DFT results

MgZnTi2O6 in R3, +1% (0001) biaxial strain; GGA-PBE (remark: doubtful); direction-averaged hole mass mh (harmonic mean) 2.026 m0
PbBi in Fm-3m; GGA-PBE; atomic volume 35 Å3/atom